DFT results

Formula; Space group; experiment; Functional; Result
cubic La2O3; Ia-3; "La2O3 (P-3m1): electronic permittivity = 4 (refractive index squared); La2O3 (phase not stated): refractive index = 1.88 (at 525 nm, approximate, for 500-550 nm)"; r2SCAN shifted to the HSE06 gap; "long-wavelength limit of the optical refractive index n∞ 1.94; ε_inf 3.78; n at 589 nm 1.98; Abbe value 36; E_onset (direct absorption, α = 1/μm) 5.24 eV; calculated E_onset − Eg 0.32 eV"
SrIn2Se4; I422, no. 97; -; r2SCAN+rVV10 shifted to the HSE06 gap; "long-wavelength limit of the optical refractive index n∞ 2.53; ε_inf 6.41; n at 589 nm 2.75; long-wavelength refractive-index anisotropy 0.221; birefringence Δn at 589 nm 0.291; E_onset (direct absorption, α = 1/μm) 2.71 eV"
LiFeAlF6; P4_2nm, no. 102; -; r2SCAN+U shifted to the HSE06 gap; "long-wavelength limit of the optical refractive index n∞ 1.44; ε_inf 2.08; n at 589 nm 1.45; long-wavelength refractive-index anisotropy 0.014; birefringence Δn at 589 nm 0.015; Abbe value 98"
C26H38N4O8P2; P-1, no. 2; -; r2SCAN+rVV10 shifted to the HSE06 gap; "long-wavelength limit of the optical refractive index n∞ 1.77; ε_inf 3.13; n at 589 nm 1.83; long-wavelength refractive-index anisotropy 0.327; birefringence Δn at 589 nm 0.392; Abbe value 17"
Tl3Pu3HfS8; R-3m, no. 166; -; r2SCAN+rVV10 shifted to the HSE06 gap; "long-wavelength limit of the optical refractive index n∞ 2.58; ε_inf 6.64; n at 589 nm 3.06; long-wavelength refractive-index anisotropy 0.182; birefringence Δn at 589 nm 0.636; E_onset (direct absorption, α = 1/μm) 2.05 eV"
Na2UN3; C2/m, no. 12; -; r2SCAN shifted to the HSE06 gap+SOC; "long-wavelength limit of the optical refractive index n∞ 3.16; ε_inf 10.0; n at 589 nm 2.28; long-wavelength refractive-index anisotropy 1.635; birefringence Δn at 589 nm 1.877; E_onset (direct absorption, α = 1/μm) 0.87 eV"
Pt2HfO6; P-31m, no. 162; -; r2SCAN shifted to the HSE06 gap; "long-wavelength limit of the optical refractive index n∞ 2.48; ε_inf 6.14; n at 589 nm 2.60; long-wavelength refractive-index anisotropy 0.174; birefringence Δn at 589 nm 0.191; Abbe value 16"
Y3CuSiS7; P6_3, no. 173; -; r2SCAN shifted to the HSE06 gap; "long-wavelength limit of the optical refractive index n∞ 2.56; ε_inf 6.54; n at 589 nm 2.70; long-wavelength refractive-index anisotropy 0.070; birefringence Δn at 589 nm 0.094; Abbe value 14"